fcc Cu symmetric tilt Σ5 (310)/[001] GB with Cr solute, most stable site, solute coverage of 1 atom per 0.81 nm² | r²SCAN | distance from the Cr solute to the nearest Cu atom: 2.66 angstrom | Bader charge of solute Cr: 0.82 e | atomic magnetic moment of the Cr solute, Hirshfeld partitioning: 3.75 μ_B | Voronoi volume of the Cr solute: 14.7 Å³